Task: estimate the r²SCAN result for the (001) surface of La3PdCu3 in Imm2.
Answer: r²SCAN adsorption energy E_ads of molecularly adsorbed CH₄ -0.14 eV

Task: estimate the r²SCAN result for the (010) monoclinic Sc₃₆Co₁₃In₅ surface in No. 12.
Answer: r²SCAN adsorption energy E_ads of molecularly adsorbed CH₄ -0.16 eV

Q: What does r²SCAN give for the (041) surface of SrCd4Sn2 in Cmmm?
A: The r²SCAN adsorption energy E_ads of molecularly adsorbed CH₄ is -0.15 eV.

Task: estimate the r²SCAN result for the (10-10) surface of Tb3Au2In3 in P-62m.
Answer: r²SCAN adsorption energy E_ads of molecularly adsorbed CH₄ -0.10 eV

Q: What does r²SCAN give for the (210) orthorhombic YNiZn surface in No. 62?
A: The r²SCAN adsorption energy E_ads of molecularly adsorbed CH₄ is -0.24 eV.

Task: estimate the r²SCAN result for the (111) cubic SnSi₂₃ surface in No. 223.
Answer: r²SCAN adsorption energy E_ads of molecularly adsorbed CH₄ -0.07 eV

Task: estimate the r²SCAN result for the (11-20) surface of Cd5Te4S in R3m.
Answer: r²SCAN adsorption energy E_ads of molecularly adsorbed CH₄ -0.10 eV

Q: What does r²SCAN give for the (110) cubic Y₁₂Ni₆Bi surface in No. 204?
A: The r²SCAN adsorption energy E_ads of molecularly adsorbed CH₄ is -0.19 eV.